With DFT (PBEsol), we obtain for KNaSeO4 (space group P-3m1) a heat of formation of -1.39 eV/atom.
Calculations on Pt3NiAl4 (space group R3) with DFT (PBE) yield a heat of formation of -0.94 eV/atom.
Calculations on monoclinic CrFeB8 (space group C2/m, #12) with PET-OMat-S (machine-learned potential) yield a heat of formation of -0.21 eV/atom.
With DFT-LDA, we obtain for Nb7NiSi8 (space group Pm) (remark: doubtful: it includes the strain energy of another functional's geometry) a heat of formation of -0.54 eV/atom.